Simulation summary

compound & case & functional & remark & result \\
\hline
fluorite calcium fluoride & Na-F pair (Na(Ca)–F(i)), charge 0, atom: F with 3 Ca at 2.30 to 2.32 Å, 1 Na at 2.50 Å and 1 F at 2.89 Å, 2.5 Å from the defect & HSE06 ΔSCF on r²SCAN geometries & such values missed their lab check, which had only other elements & ΔBE(F 1s) vs. defect-free bulk -0.40 eV \\
restructured form of amorphous HfO2 with F & recoil ejection of O from the surface, 13.32 eV primary knock-on atom O, 2.49 Å deeper than the outermost atom, 2 O–Hf bonds to the slab, directed along the normal toward vacuum, 1.19 nm² cell, 0 K, one simulation & r²SCAN molecular dynamics & a learned potential made the glass & attractive force drawing O back to the surface after 4.33 fs 4.31 eV/Å; attractive force drawing O back to the surface after 9.06 fs 5.41 eV/Å; attractive force drawing O back to the surface after 13.57 fs 5.16 eV/Å; attractive force drawing O back to the surface after 20.06 fs 3.29 eV/Å; attractive force drawing O back to the surface after 27.84 fs 2.01 eV/Å; attractive force drawing O back to the surface after 35.35 fs 1.19 eV/Å \\